DFT results

At the r2SCAN on r2SCAN+rVV10 geometries level, a surface Ge atom (bonded to H and 3 Ge; 1.6 Å below the adsorbate-free surface's top heavy atom) beside reacted SiH2I2 (split into H3IO2Si (with H2O2 from the slab, with no bond to the surface), H (on Ge) and I (on Ge)) on Ge(100)-(2×1) with every dimer capped by one OH and one H, the OH groups aligned on one side of the row (adsorbate coverage of 0.78 per nm²) (remark: other products may be lower) shows a Bader charge of Ge (ground state) of 0.33 e and a Bader charge of Ge (with the core hole, counting its charge) of 0.03 e.
According to r²SCAN, a Sc-for-Al substitution adjacent to a Ge-for-Al substitution in wurtzite aluminium nitride (space group P6_3mc) (charge -1, atom: Ge with 3 N at 1.99 Å, part of the defect) has a Bader charge of Ge (ground state) of 1.00 e.
At the r²SCAN level, an oxygen divacancy in α-quartz germanium(IV) oxide (charge +2, atom: Ge with 2 O at 1.80 to 1.83 Å, 1.3 Å from the defect) (remark: the vacancy's electrons may be shared out unevenly) shows a Bader charge of Ge (ground state) of 1.38 e and a change in the Bader charge of Ge (from the perfect crystal) of -1.14 e.